{"formula": "tBuOH adsorbed on α-quartz SiO2(0001) with 9.7 geminal silanols per nm²", "case": "coverage 0.70 per nm², intact", "xc": "r2SCAN+rVV10", "slab deformation energy [eV]": 0.33, "adsorbate preparation energy [eV]": 0.02, "interaction energy between the distorted adsorbate and distorted surface [eV]": -1.11, "nonlocal vdW term of the adsorption energy [eV]": -0.22}
{"formula": "Si-doped anatase TiO2 (3 Si replacing Ti per 8 f.u.)", "case": "one quasi-random cell, stress-free, space group P2, the ideal anatase cell's axes a ≤ b", "xc": "PBEsol", "remark": "not checked against measurements", "lattice parameter a [angstrom]": 3.673, "b lattice parameter [angstrom]": 3.673, "unit-cell dimension c [angstrom]": 9.140, "cell volume divided by the number of formula units [Å3]": 30.83, "maximum lattice angle deviation from 90° [deg]": 0.2}
{"formula": "adsorbed CH3C(CH2)OH on Ru(10-11)", "xc": "rev-vdW-DF2", "remark": "this method missed its lab check on binding energies", "G_ads (harmonic), 10 Pa, 200 °C [eV]": -0.40, "G_ads (harmonic), 10 Pa, 300 °C [eV]": -0.12, "G_ads (harmonic), 10 Pa, 400 °C [eV]": 0.16}
{"formula": "a free-standing (001) film of 6 cation layers cut from antipolar orthorhombic (Pbca) ZrO2", "case": "indexed on a 10.1 × 5.3 × 5.1 Å cell, at -1.5% biaxial strain, bare", "xc": "PBEsol on r2SCAN+rVV10 geometries", "remark": "not checked against measurements", "surface formation energy (mean of both faces, relative to the equally strained crystal) [J/m²]": 1.7, "total energy referenced to the zero-strain bulk monoclinic phase (space group P21/c) [meV per cation]": 510.2, "E_rel of the parent bulk at equal strain (ref. unstrained bulk m-phase, P21/c) [meV per cation]": 56.1, "unsigned vacuum potential jump ΔV_vac between opposite faces [eV]": 0.00}
{"formula": "h-BN", "sg": "P6_3/mmc", "case": "substitutional selenium on the nitrogen site (Se_N), with the pure elements as reservoirs", "xc": "rev-vdW-DF2 with HSE06 band edges", "remark": "not converged with the cell's size; not checked against measurements", "energy of defect formation with the Fermi level at the gap centre [eV]": 6.36, "thermodynamically stable charge state at E_F = E_VBM + E_g/2 [e]": 1}
{"formula": "the gas-phase reaction TeCl(OH) → TeCl + OH", "xc": "a collision-limit estimate on CCSD(T)//PBE0-D3(BJ)", "remark": "not checked against measurements; spin-orbit coupling is treated only roughly", "log10 of an upper bound on the high-pressure rate constant in s⁻¹ at 200 °C": -12.4, "log10 of an upper bound on the high-pressure rate constant in s⁻¹ at 300 °C": -7.4, "log10 of an upper bound on the high-pressure rate constant in s⁻¹ at 400 °C": -3.8}
{"formula": "noncentrosymmetric orthorhombic Pca2₁ polymorph of HfO2", "case": "(011) film at -2% biaxial strain", "xc": "r2SCAN+rVV10", "remark": "not checked against measurements", "average clamped static dielectric constant": 19.9, "low-frequency dielectric constant along the growth direction at constant strain": 21.7, "mean optical dielectric constant": 4.75, "static k value along the long a-axis at fixed strain": 17.5, "constant-strain static dielectric constant, b-axis component": 21.9, "static dielectric tensor component ε_33 at fixed strain, with 3 along the polar axis c": 20.4}
{"formula": "isolated system of one neutral aluminum atom and one neutral copper atom", "case": "lowest electronic state found, positive if the Cu end is positive", "xc": "scalar-relativistic r2SCAN", "electric dipole moment at an internuclear distance of 0.2 Å [D]": -5.86, "electric dipole moment at an internuclear distance of 0.25 Å [D]": -4.07, "electric dipole moment at an internuclear distance of 0.3 Å [D]": -3.72, "electric dipole moment at an internuclear distance of 0.35 Å [D]": -2.53, "electric dipole moment at an internuclear distance of 0.4 Å [D]": 0.18, "electric dipole moment at an internuclear distance of 0.45 Å [D]": 0.73}
{"formula": "bare Ir(111)", "case": "C atom (bonded to 3 H and C; C-C 1.52 Å; 2.9 Å above the adsorbate-free surface's top heavy atom) of intact adsorbed AlEt3, coverage 0.98 per nm²", "xc": "r2SCAN on r2SCAN+rVV10 geometries", "remark": "partly dissociated, with a bond stretched by over 18%", "ground-state Bader charge of C [e]": -0.01, "Bader charge on C in the core-hole state, including the charge of the hole [e]": -1.12, "ΔN_Bader of the adsorbate (core-hole state minus ground state, overestimates charge transfer)": 0.52}
{"formula": "Σ33 (225)[1-10] symmetric tilt grain boundary in CsCl-type IrAl", "xc": "LAK + Landauer transport", "remark": "the same calculation in r2SCAN missed its lab check on pure metals' clean boundaries; may not be converged", "area-specific resistance [fΩ m²]": 13.2, "average electron reflection coefficient [%]": 78.9, "area-normalised Landauer conductance, G/A [×10¹⁵ S/m²]": 0.05963}
{"formula": "the gas-phase dissociative electron attachment e⁻ + NHiPr → (CH3)2CNH + H⁻", "case": "parent molecule: isopropylaminyl radical", "xc": "r2SCAN-D4//ωB97X-D3(BJ)", "remark": "not checked against measurements", "thermodynamic threshold (T = 0 K) [eV]": 0.44}
{"formula": "a 2-atom Ti cluster on monolayer 1T-HfS2", "case": "lowest form found, unreacted with the surface", "xc": "PBEsol", "remark": "the same calculation in r2SCAN+rVV10 missed its lab check; a cluster changed between flat and heaped in this method; its magnetic state differs between methods", "E_b/n relative to isolated adatoms (positive = attractive) [eV]": -0.07, "detachment energy of one atom to an isolated adatom [eV]": -0.15, "energy per atom above the bulk-metal reference [eV]": 0.56, "per-atom atomization energy of the supported cluster, to free atoms and the bare surface [eV]": 5.26}
{"formula": "cubic NiSi2", "sg": "Fm-3m", "case": "freestanding (111) thin film (t = 4.04 nm), 39 atomic layers, both faces Si-terminated and cut 0.78 Å above the next Ni layer, 300 K, current along [10-1], by projection on atomic spheres", "xc": "r2SCAN", "G_layer/G_total (ballistic, layer 25 from the top, Si) [%]": 1.3, "G_layer/G_total (ballistic, layer 26 from the top, Ni) [%]": 4.7, "G_layer/G_total (ballistic, layer 27 from the top, Si) [%]": 1.4, "G_layer/G_total (ballistic, layer 28 from the top, Si) [%]": 1.4, "G_layer/G_total (ballistic, layer 29 from the top, Ni) [%]": 5.0, "G_layer/G_total (ballistic, layer 30 from the top, Si) [%]": 1.4}
{"formula": "gas-phase reaction SnMe3(SH) → SnMe3 + SH", "xc": "ωB97M-V//PBE0-D3(BJ)", "remark": "not checked against measurements", "bond dissociation energy at 298 K (as an enthalpy) [kJ mol⁻¹]": 325.0, "Gibbs energy change on reaction at 298 K and 1 bar [kJ mol⁻¹]": 283, "Gibbs energy change on reaction at 500 K and 1 bar [kJ mol⁻¹]": 254, "Gibbs energy change on reaction at 700 K and 1 bar [kJ mol⁻¹]": 225}
{"formula": "Zr2Cu", "sg": "C2/m", "case": "r2SCAN structure, axes b < c < a", "xc": "r2SCAN + SOC + Boltzmann transport with a constant relaxation time", "remark": "the same calculation in r2SCAN missed its lab check on Hall coefficients for a constant mean free path; the mean Hall coefficient's sign depends on the scattering that is assumed", "direction-averaged ordinary low-field Hall coefficient R_H at 295 K (negative for electrons) [×10⁻¹⁰ m³/C]": -1.42}
{"formula": "the gas-phase reaction Ir(dmap)3 + H2O → Ir(OH)(dmap)2 + Hdmap", "case": "dmap: 1-dimethylamino-2-propoxo", "xc": "ωB97M-V//PBE0-D3(BJ)", "remark": "not checked against measurements; the saddle lies below the separated products; the barrier from the reactants' complex may be much higher", "H_TS − ΣH(separated reactants) at 298 K, one step [kJ mol⁻¹]": 6.0, "one-step Gibbs free energy barrier at 298 K and 1 bar relative to the separated reactants [kJ mol⁻¹]": 45, "one-step Gibbs free energy barrier at 500 K and 1 bar relative to the separated reactants [kJ mol⁻¹]": 75, "one-step Gibbs free energy barrier at 700 K and 1 bar relative to the separated reactants [kJ mol⁻¹]": 106}
{"formula": "amorphous indium gallium zinc oxide with an atomic ratio of In:Ga:Zn = 1:1:2", "case": "O atom (bonded to 1 In, 1 Ga and 1 Zn; 1.58 Å from the defect) at interstitial H (charge +1; as a hydroxyl; nearest metals In at 2.5 Å, Zn at 2.5 Å, In at 2.7 Å, In at 2.7 Å and Zn at 2.7 Å)", "xc": "HSE06 on r2SCAN geometries", "remark": "such values missed their lab check; a learned potential made the glass", "¹⁷O quadrupolar coupling constant C_Q [MHz]": -3.43}
{"formula": "aqueous conversion of [TeF(OH)3(H2O)] (distorted square pyramidal, singlet) to [TeF(OH)3(H2O)2] (octahedral, singlet)", "case": "balanced by liquid water", "xc": "ωB97M-V/SMD//B3LYP-D4 with no outer waters", "remark": "not checked against measurements", "change in standard Gibbs free energy at 25 °C [kJ mol⁻¹]": 15.3}
{"formula": "polar Pca2₁ phase of Hf0.5Zr0.5O2 with 6.25 cat.% Si", "case": "stress-free, one quasi-random Hf15Zr15Si2O64 cell", "xc": "r2SCAN", "remark": "not checked against measurements; uncertain, as one strain is very soft", "Hill-averaged bulk modulus [GPa]": 145, "polycrystalline shear modulus in the Hill approximation [GPa]": 42}
{"formula": "O vacancy near the amorphous HfO2/amorphous In2O3 interface", "case": "0.6 Å into the amorphous In2O3 from interface 1, total charge 0, reaction: the O vacancy + H2 → 2 H on its cations", "xc": "RPBE", "remark": "one path at one site in one model; not checked against measurements", "forward barrier height [eV]": 1.21, "energy of the transition state relative to the final state [eV]": 0.73, "ΔE_rxn [eV]": 0.47}
{"formula": "the reaction CH3NC(CH3)NC* → CH3CNCH3* + CN* on Al/Rh-terminated RhAl(110)", "xc": "harmonic transition-state theory on rev-vdW-DF2", "remark": "this method missed its lab check on barriers", "log10(k_f/s⁻¹) at 200 °C": 4.3, "log10(k_f/s⁻¹) at 300 °C": 5.7, "log10(k_f/s⁻¹) at 400 °C": 6.6}
{"formula": "R3m-phase InGaZnO4 doped on the Ga site at Ge/(Ge + Ga) = 11.1 at.% (1.4×10²¹ Ge atoms/cm³)", "case": "crystal with Ga and Zn in separate layers, periodic array of neutral dopants, at the undoped r2SCAN lattice, no spin-orbit coupling", "xc": "HSE06 on r2SCAN geometries", "remark": "not checked against measurements", "change in VBM energy due to doping, with the host atom cores as reference [eV]": -0.064, "spectral weight retained by the valence band edge [%]": 97, "Ge contribution to the valence band maximum [%]": 0.1, "E_C(doped) − E_C(undoped) with the host cores aligned [eV]": -0.275, "Bloch character retained by the conduction band edge [%]": 99, "Ge-projected weight of the conduction-band edge [%]": 3.7}
{"formula": "hexagonal SiC", "sg": "P6_3mc", "case": "glide on (0001) with slip vector 1/3[2-1-10], 4H polytype, in the shuffle set, under 2% compressive biaxial strain in the plane", "xc": "r2SCAN", "length of the slip vector, b [angstrom]": 3.016}
{"formula": "amorphous indium gallium zinc oxide with an atomic ratio of In:Ga:Zn = 2:1:2", "case": "O atom (bonded to 2 In and 1 Zn; to 2 In and 2 Zn without the defect; 3.78 Å from the defect) at interstitial H (charge +1; as a hydroxyl; nearest metals Zn at 2.5 Å, Zn at 2.5 Å, Zn at 2.5 Å, In at 2.6 Å and In at 2.7 Å)", "xc": "LAK on r2SCAN geometries", "remark": "such values missed their lab check; a learned potential made the glass; the structure isn't a minimum in HSE06", "¹⁷O quadrupolar coupling constant C_Q [MHz]": 2.01}